We ran HSE06-D3(BJ)//r2SCAN+rVV10 on the etch step (*N)2TiF2 + HF(g) + H2O(g) → (*N)TiF3 + *NH + H2O(g) (HF breaking the Ti-N back bond, with H2O as the proton's relay; once the site has reacted with 1 HF; Ti in place of the reacting Si atom; the site also has a dative bond to *NH2) on β-Si3N4(0001) terminated with 6.0 NH2/nm² and 6.0 NH/nm² (simulation cell with a 1.50 nm² cross-section parallel to the surface) (remark: r2SCAN+rVV10 missed its lab check on barriers) and found that its activation energy Ea, referenced to the adsorbed state is 0.92 eV, its ETS relative to the separated reactants is -0.38 eV and its reverse barrier from an intermediate is 0.88 eV.

When the band of the Si-O stretch of OH bonded to Si (mixed with the bend of OH bonded to Si; motion of the slab's own bonds; the lower in wavenumber of 2 such; 2 modes per cell) at the reacting site after the step O-HfBr3* + H2O → O-HfBr2(OH)* + HBr (earlier: HfBr4 binds at O-H and loses Br as HBr) on α-cristobalite SiO2(101) with 4.9 single silanols per nm² (1.6 nm² cell) is calculated with r2SCAN+rVV10 (remark: the product may have lower forms), the average length of the stretching bonds is 1.636 Å, the Cartesian force constant of the bonded pair projected onto the bond axis is 25.1 eV/Å² and the portion of the band attributable to the stated motion is 58 %.

When one impact of a neutral 25 eV Kr atom on W(110) without adsorbates (launched straight down at a 0 K slab, toward a spot 0.1 Å from the highest W atom, on a line 0.10 Å from a top W and 1.48 Å from another W 2.1 Å below the top) is calculated with r2SCAN molecular dynamics (remark: not checked against measurements; one trajectory, not a mean), the number of substrate bonds left broken is 0.00.

When one additional O atom incorporated in an amorphous Ni60Nb40 matrix (mean across supercells, quantum tunneling not included) is calculated with RPBE + harmonic transition-state theory on rescaled r2SCAN geometries and vibrations (remark: not checked against measurements; an unconverged hop may be higher; a most stable site has a host atom moved to another place, and a lower one may have been missed; for H in metallic glasses such barriers are mostly above the measured ones; a learned potential made the glass; may be off by several orders of magnitude), the log10 of the diffusion coefficient in m²/s at 25 °C is -33.1, the log10 of the diffusion coefficient in m²/s at 100 °C is -27.8 and the log10 of the diffusion coefficient in m²/s at 400 °C is -18.4.

When a complex of substitutional Al on the Y site and substitutional F on the O site (Al_Y–F_O) in cubic yttrium sesquioxide (charge -1, C1 symmetry, local vibrational mode: the highest of 2) is calculated with RPBE at r2SCAN's lattice (remark: its lab check passed, but had no case like this; the structure may be metastable in r2SCAN), the ν_harm is 645 cm-1.

When substitutional Tc on the Ti site (Tc_Ti) in rutile titanium(IV) oxide (P42/mnm) (M_tot = 2 μ_B at q = -1, M_tot = 3 μ_B at q = -2) is calculated with DD-r2SCAN (remark: depends on the cell's size; the host also self-traps holes; such values missed their lab check), the PL FWHM (0 K, hole capture, initial charge -2) is 0.51 eV.

When an ordered monolayer of the aminosilane C12H29NSi (O-H* + R-SiMe2(NMe2) → O-SiMe2R* + HNMe2, R = octyl) on m-HfO2(001) (hydroxylated, 7.6 bridging OH per nm²) (areal density 2.53 nm⁻², 2-molecule supercell) is calculated with rev-vdW-DF2, the N_gauche in the tails is 1 per cell, the mean count of surface attachment bonds is 1 per molecule and the mean bond length between adsorbate Si and surface O is 1.69 Å.

We ran DFT-r2SCAN on a complex of antisite N on the B sublattice and substitutional O on the N site (N_B–O_N) in hexagonal boron nitride (defect charge +1, Cs point symmetry, lattice constants taken from experiment) and found that its average distance between the defect N atom and 2 neighboring N atoms is 1.322 Å, its average O–B bond length over 2 bonds to the defect O is 1.383 Å and its total magnetic moment (spin contribution) is 0 μ_B.

When the gas-phase abstraction Ta(CH3)3Cl2 + CH3 → Ta(CH2)(CH3)2Cl2 + CH4 is calculated with transition-state theory with Eckart tunneling on PW6B95-D3(BJ)//ωB97X-D3(BJ) (remark: not checked against measurements), the log10 of the high-pressure-limit rate constant (cm³ molecule⁻¹ s⁻¹) at 100 °C is -15.8, the log10 of the high-pressure-limit rate constant (cm³ molecule⁻¹ s⁻¹) at 200 °C is -15.2, the log10 of the high-pressure-limit rate constant (cm³ molecule⁻¹ s⁻¹) at 300 °C is -14.7 and the log10 of the high-pressure-limit rate constant (cm³ molecule⁻¹ s⁻¹) at 400 °C is -14.3.

When a single Co adatom on Zn(0001) is calculated with r2SCAN+rVV10 (remark: functionals disagree on its spin), the d_min(adatom–Zn) at the saddle point of the lowest-energy hopping path is 2.40 Å, the hTS of the easiest hop (zero at the clean surface's outermost atom) is 1.75 Å, the q_Bader at the saddle point of the easiest hop is 0.01 e and the unsigned Hirshfeld spin moment of the adatom in the transition state for the easiest hop is 2.22 μ_B.

When a complex of substitutional Mg on the Hf site and interstitial H (Mg_Hf–H_i) in ordered Hf0.5Zr0.5O2 (Pc) (polar orthorhombic phase, Hf and Zr in alternate (001) planes, charge 0, spin 1/2, about C1 symmetry, nucleus: Hf with 7 O at 2.02 to 2.27 Å, 2.27 Å from the atom with the most spin) is calculated with DFT-HSE06 (remark: this charge is never the stable one; the isotropic part lacks core polarization), the ¹⁷⁷Hf Fermi contact hyperfine interaction is -15.0 MHz and the axial part (A∥ − A_iso)/2 of the ¹⁷⁷Hf hyperfine tensor is -0.62 MHz.

We ran binary-encounter-Bethe (BEB) theory on G0W0 levels//ωB97X-D3(BJ) on gaseous HCHO (name: formaldehyde) (remark: not checked against measurements) and found that its total electron ionization cross section at 100 eV is 4.03 Å², its total electron ionization cross section at 200 eV is 3.40 Å², its total electron ionization cross section at 500 eV is 2.09 Å² and its total electron ionization cross section at 1000 eV is 1.29 Å².

When gallium impurity at the (11-21)[1-100] symmetric tilt boundary in hexagonal close-packed ruthenium (areal solute density 1/0.84 nm⁻²) is calculated with DFT-r2SCAN (remark: only its sign was checked against measurements; the host has moments that may be an artifact), the Rice-Wang change in work of separation per solute atom, solute left in its as-cleaved position (negative if embrittling) is -1.38 eV and the ΔW_sep (solute at its as-cleaved surface site) is -0.26 J/m^2.

When the reaction PtCl2(CO)2* → PtCl2(CO)* + CO* on Si-terminated PtSi(011) (axes b < a < c) precovered with 5.7 Cl per nm² (1.58 nm² of surface per periodic cell) is calculated with harmonic transition-state theory on r2SCAN+rVV10//rev-vdW-DF2 (remark: the same calculation in rev-vdW-DF2 missed its lab check on clean surfaces' barriers; the saddle has no imaginary mode on a rigid slab; the surface itself rearranges; the layer rearranges into a higher form than its reference, and a lower one may exist; may be too fast, as any rise to the separated fragments isn't counted), the lg(k_fwd/s⁻¹) at 200 °C is -1.6, the lg(k_fwd/s⁻¹) at 300 °C is 0.7, the lg(k_fwd/s⁻¹) at 400 °C is 2.3 and the log10(reaction probability per collision from the gas) at 300 °C, site blocking by the layer ignored is -12.2.

We ran HSE06 on r2SCAN+rVV10 geometries on monolayer SnSe2 on a polar monolayer of α-In2Se3-type Al2Se3 (1×1 on 1×1 cells, the polar layer strained to fit, the polar layer's dipole away from SnSe2, which lies on its sixfold side) (remark: not checked against measurements) and found that its valence band offset (SnSe2 VBM minus polar-layer VBM) is 0.755 eV, its top of the SnSe2 valence band referred to the vacuum level under the polar layer is -4.608 eV, its conduction band offset of SnSe2 relative to the polar layer is -0.274 eV and its E_CBM(SnSe2) − E_vac(below the polar layer) is -3.124 eV.

We ran ωB97M-V/SMD//B3LYP-D4 with 12 explicit outer waters on the aqueous equilibrium [Mn(SO4)(H2O)5] + SO4²⁻ ⇌ [Mn(SO4)2(H2O)4]²⁻ + H2O (ligand, in any protonation state: sulfate) (remark: this method missed its lab check; the method's mean absolute error on like measurements is 2.5 log units) and found that its common logarithm of the equilibrium binding constant at 25 °C is -0.1 and its ΔG° of reaction at 25 °C is 0.6 kJ/mol.

When aqueous Sn-O scission with H3PO4 as the etching species (SnF3-OSn(OH)3 cluster for SnO2) (with 3 extra explicit water molecules and 1 M etchant, route where the new group first attaches to the metal) is calculated with LC-ωPBE-D3(BJ)/SMD//B3LYP-D4 (remark: this method missed its lab check; no saddle was found, so a constrained structure stands in for it; includes the metal's uptake of water; the metal may hold too few waters; forms with a further bridge, which can be much lower, were left out), the activation free energy from the separated reactants to the first transition state (Sn–O bond formation) at 25 °C is -116.6 kJ/mol and the Gibbs free energy change ΔG on going from the separated reactants to the second TS (Sn–O scission) at 25 °C is -111.4 kJ/mol.

We ran r2SCAN+rVV10 on substitutional Nb on the Mg site (Nb_Mg) in cubic ordered Mg0.75Cd0.25Te (P-43m) (chemically ordered alloy) and found that its nearest-neighbour distance dNN of Nb (neighbour: Te), charge 0 is 2.83 Å and its Nb off-site displacement, q = 0 is 0.15 Å.

When one H2 molecule in Ta3N5 glass is calculated with rev-vdW-DF2 on r2SCAN+rVV10 geometries (remark: not checked against measurements; a learned potential made the glass; for the intact gas, which may also react with the glass), the solution energy E_sol at the lowest-energy site (gas-phase reference, negative = bound, median over 5 simulation cells) is 0.22 eV.

We ran r2SCAN ΔSCF on r2SCAN+rVV10 geometries on an O atom (bonded to C, and to 2 Co of the surface) of intact adsorbed EtCOOH on uncovered (0001) face of cobalt (adsorption density 1.19 nm⁻²) (remark: its lab check passed, but had no case like this) and found that its O 1s core-level binding energy relative to EF (calibrated against one experimental peak) is 532.63 eV.

We ran a collision-limit estimate on CCSD(T)//PBE0-D3(BJ) on the gas-phase reaction [Sc(OMe)3]2 → 2 Sc(OMe)3 (remark: not checked against measurements) and found that its log10(k∞,max/s⁻¹) at 200 °C is -11.1, its log10(k∞,max/s⁻¹) at 300 °C is -5.7 and its log10(k∞,max/s⁻¹) at 400 °C is -1.9.

When the surface reaction Al(CH3)F2_ads → AlF2_ads + CH3_ads at the Al/Ru-terminated (110) surface of RuAl is calculated with optB88-vdW//rev-vdW-DF2 (remark: this method puts whole depositions too far uphill), the reaction energy for separately adsorbed reactants and products is -0.01 eV.

When Al on Si's site next to interstitial H in ZrSiO4 (I41/amd) (charge +1, spin 1/2, about C1 symmetry, nucleus: Zr with 8 O at 2.06 to 2.32 Å, 2.23 Å from the atom with the most spin) is calculated with DD-PBE0 on HSE06 geometries, the quadrupole interaction constant eQV_zz/h for zirconium-91 is -18.4 MHz and the local spin population from Voronoi analysis is -0.010 electrons.

We ran RPBE-D3(0) on r2SCAN+rVV10 geometries on one boron atom on suspended defect-free monolayer 1H-WSe2 (sitting at the deepest site available to it) (remark: a lower site may be missing) and found that its net spin magnetic moment μs is 1 μ_B.